DFT results

formula & space group & system & theory & remark & ¹⁴N isotropic hyperfine coupling constant [MHz] & nitrogen-14 anisotropic hyperfine parameter (A∥ − a)/2 [MHz] & ¹⁴N quadrupole coupling constant e²qQ/h [MHz] & ∫(ρ↑ − ρ↓) dV over the atom's Voronoi cell [electrons] \\
\hline
wurtzite GaN & - & Va$_{Ga}$-In$_{Ga}$ associate, charge 0, spin 3/2, about Cs symmetry, nucleus: N with 3 Ga at 1.92 to 1.93 Å, 3.61 Å from the atom with the most spin, mean of 2 alike & DD-PBE0 on HSE06 geometries & - & 11.4 & 11.8 & 3.58 & 0.766 \\
w-AlN & - & point defect Pd$_{Al}$, charge -1, spin 1, about Cs symmetry, nucleus: N with 3 Al at 1.84 to 1.85 Å and 1 Pd at 2.13 Å, 2.13 Å from the atom with the most spin, mean of 2 alike & PBEsol on HSE06 geometries & - & 9.14 & 4.94 & 2.09 & 0.227 \\
h-BN & P6$_3$/mmc & Va$_{N}$-C$_{B}$ associate, at the measured lattice, charge -1, spin 1/2, about C1 symmetry, nucleus: N with 3 B at 1.42 to 1.63 Å, part of the defect, 2.8 Å from the atom with the most spin & PBEsol on HSE06 geometries & this charge is never the stable one & 0.26 & 0.50 & -2.42 & 0.008 \\